F occupying the oxygen site in a-InGaZnO4, O site originally coordinated by Ga (1.82 Å) and two In (2.10 and 2.11 Å) by HSE06 hybrid DFT (remark: a learned potential made the glass; not checked against measurements; one site in one model) => Fermi level, counted upwards from the conduction band minimum, at which the ion takes two electrons and parts into a neutral O vacancy and a distant ion (charge +1) 0.60 eV
F on O's site in amorphous In-Ga-Zn oxide (In:Ga:Zn = 1:3:2), at an O site originally bonded to Ga at 1.84 Å, Zn at 1.98 Å, Ga at 2.01 Å, Zn at 2.16 Å by HSE06 (relaxed in HSE06) (remark: a learned potential made the glass; not checked against measurements; one site in one model) => Fermi level, counted upwards from the conduction band minimum, at which the ion takes two electrons and parts into a neutral O vacancy and a distant ion (charge +1) 0.03 eV